Calculated properties

compound, space group, case, theory, remark, result
"Si-rich hydrogenated amorphous silicon nitride (a-SiN:H, 13 at.% H, Si52N56H16 supercell)", -, "one He atom, most favorable site in one cell, center to nearest glass atom 2.74 Å before insertion, shortest contact after insertion 2.75 Å for He–H, no thermal motion", r2SCAN+rVV10, the glass is a bond-switching model, QTAIM charge of He -0.02 e; max. glass-atom displacement 0.01 angstrom; glass strain energy 0.00 eV
tetragonal titanium trialuminide (TiAl3), I4/mmm, "He_i center, lowest-energy site, He coordinated by 1 Ti and 4 Al", DFT-r2SCAN, -, net Bader charge of helium -0.24 e; helium atomic volume V from Bader partitioning 4.7 Å3